First-principles data

Task: estimate the r²SCAN+rVV10 result for NbO2F (Pmma).
Answer: total magnetic moment per atom 0.0 Bohr magnetons per atom